Q: What does HSE06 give for Mg5SeS4 in R-3m?
A: The calculated energy band gap is 3.55 eV.

Q: What does r²SCAN+rVV10 give for the (11-1) facet of Cd30S16Se16Sn in Cm, #8?
A: The surface energy is 0.53 J/m^2.

Measurements on InAs (F-43m) find a band gap of 0.36 eV (zinc blende).
Q: What does G₀W₀@HSE06 give for zinc-blende InAs in F-43m (start: HSE06)?
A: The lowest direct HSE06+G0W0 bandgap is 0.51 eV and the minimum direct gap minus fundamental gap (G0W0 on HSE06) is 0.00 eV.

Q: What does r²SCAN+rVV10 give for the (001) facet of AgCs2NbS4 in Fddd, #70 (against: InP) (remark: about 0.6 eV less on a face of like energy)?
A: The depth of the valence band maximum below the vacuum level in semilocal DFT is 4.78 eV and the χ (semilocal DFT) is 2.28 eV.